DFT results

molecular O2 trapped interstitially in an amorphous In/Ga/Zn oxide, In:Ga:Zn = 2:1:1, charge -1, as a superoxide ion, with O bonded to In at 2.35 Å, Zn at 2.44 Å, and O bonded to Ga at 2.09 Å, In at 2.41 Å
functional: r²SCAN
remark: a learned potential made the glass
bond length d(O-O): 1.328 Å
ω_max of the defect (harmonic, host fixed): 1150 1/cm
⟨q_Bader⟩ of those O atoms: -0.42 e